r2SCAN+rVV10 predicts that a 5-atom Al cluster on Si(111), with one H on each top Si atom (lowest form found, unreacted with the surface) (remark: this method missed its lab check; the intact adatom is only metastable; a larger cell may hold a lower, longer shape; rests on an intact structure that is metastable against reacting with the surface; the heaped form may be barely stable, or a saddle) has a binding energy per atom relative to isolated adatoms (positive = bound) of 1.16 eV and an energy cost of splitting off one atom as an isolated adatom of 1.43 eV.